DFT-r2SCAN predicts that LiCu2Si [Fm-3m] has a mean Bader charge (Li) of 0.84 e, a mean Bader charge (Cu) of -0.27 e and a mean Bader charge (Si) of -0.31 e.

DFT-r2SCAN predicts that KNaTeO3·3H2O [P31c] has a mean Bader charge (K) of 0.87 e, a mean Bader charge (Na) of 0.89 e, a mean Bader charge (H) of 0.62 e, a mean Bader charge (Te) of 2.25 e and a mean Bader charge (O) of -1.29 e.

DFT-r2SCAN gives hexagonal CaAg2Ga3 [P6/mmm] a mean Bader charge (Ca) of 1.41 e, a mean Bader charge (Ag) of -0.48 e and a mean Bader charge (Ga) of -0.15 e.

DFT-r2SCAN gives Ti2Fe2Ni2GaAl [P-4m2] a mean Bader charge (Ti) of 1.34 e, a mean Bader charge (Fe) of -0.89 e, a mean Bader charge (Ni) of -1.18 e, a mean Bader charge (Ga) of -0.11 e and a mean Bader charge (Al) of 1.56 e.

DFT-r2SCAN predicts that CaPt2GaAl [I-4m2] has a mean Bader charge (Ca) of 1.46 e, a mean Bader charge (Pt) of -1.98 e, a mean Bader charge (Ga) of 0.55 e and a mean Bader charge (Al) of 1.96 e.

r2SCAN+rVV10 gives monoclinic C14H16N2S4 [C2/c] a mean Bader charge (C) of 0.08 e, a mean Bader charge (H) of 0.06 e, a mean Bader charge (N) of -1.23 e and a mean Bader charge (S) of 0.10 e.

DFT-r2SCAN gives rhombohedral CaMg2Ag4Zn [R-3m] a mean Bader charge (Ca) of 1.40 e, a mean Bader charge (Mg) of 1.48 e, a mean Bader charge (Ag) of -1.12 e and a mean Bader charge (Zn) of 0.13 e.

DFT-r2SCAN predicts that orthorhombic SrLa2Rh4As4 [Pmmm] has a mean Bader charge (Sr) of 1.41 e, a mean Bader charge (La) of 1.63 e, a mean Bader charge (Rh) of -0.57 e and a mean Bader charge (As) of -0.60 e.

r2SCAN+rVV10 gives rhombohedral Rb3TaPoSe3 [R3m] a mean Bader charge (Rb) of 0.80 e, a mean Bader charge (Ta) of 1.74 e, a mean Bader charge (Po) of -1.01 e and a mean Bader charge (Se) of -1.04 e.

r2SCAN+rVV10 predicts that tetragonal Cs3Re2NCl10 [I4/mmm] has a mean Bader charge (Cs) of 0.88 e, a mean Bader charge (Re) of 2.04 e, a mean Bader charge (N) of -0.88 e and a mean Bader charge (Cl) of -0.59 e.

r2SCAN+rVV10 predicts that monoclinic C6H4Br2ClN [P21/c] has a mean Bader charge (C) of 0.09 e, a mean Bader charge (H) of 0.27 e, a mean Bader charge (N) of -1.23 e, a mean Bader charge (Br) of -0.07 e and a mean Bader charge (Cl) of -0.26 e.

r2SCAN+rVV10 predicts that tetragonal Au5Sb4 [I4/m] has a mean Bader charge (Au) of -0.46 e and a mean Bader charge (Sb) of 0.58 e.

DFT-r2SCAN gives rhombohedral Cu3Al2 [R-3m] a mean Bader charge (Cu) of -0.90 e and a mean Bader charge (Al) of 1.34 e.

DFT-r2SCAN gives hexagonal CaRh3ZnGa [P-6m2] a mean Bader charge (Ca) of 1.45 e, a mean Bader charge (Rh) of -0.68 e, a mean Bader charge (Zn) of 0.23 e and a mean Bader charge (Ga) of 0.37 e.

DFT-r2SCAN gives orthorhombic CaBi2TaO8 [Cmmm] a mean Bader charge (Ca) of 1.62 e, a mean Bader charge (Bi) of 2.44 e, a mean Bader charge (Ta) of 3.02 e and a mean Bader charge (O) of -1.19 e.

r2SCAN+rVV10 predicts that triclinic C14H11F2N3S [P-1] has a mean Bader charge (C) of 0.30 e, a mean Bader charge (H) of 0.08 e, a mean Bader charge (N) of -1.27 e, a mean Bader charge (S) of 0.18 e and a mean Bader charge (F) of -0.69 e.